Simulation summary

* SrLaAu2 (Fm-3m): r2SCAN C_abs/V of a small sphere in water (400–700 nm) 36 μm²/μm³, C_abs/V of a small sphere in water (700–1350 nm) 8.0 μm²/μm³
* Y3Mg4Ag (No. 123): r2SCAN C_abs/V of a small sphere in water (400–700 nm) 22 μm²/μm³, C_abs/V of a small sphere in water (700–1350 nm) 4.9 μm²/μm³
* ScAuSi (No. 62): r2SCAN C_abs/V of a small sphere in water (400–700 nm) 12 μm²/μm³, C_abs/V of a small sphere in water (700–1350 nm) 3.4 μm²/μm³
* La2Au7Al12 (No. 147): r2SCAN C_abs/V of a small sphere in water (400–700 nm) 14 μm²/μm³, C_abs/V of a small sphere in water (700–1350 nm) 4.7 μm²/μm³